Simulation summary

| compound | symmetry | system | functional | result |
|---|---|---|---|---|
| BiSbSe₂Te | R3m | freestanding sheet, 2L | PBE+D3(BJ) | IP 5.32 eV |
| Ta₃CN₂ | Ama2 | - | PET-OMat-S (machine-learned potential) | atomic volume 11.7 Å3/atom |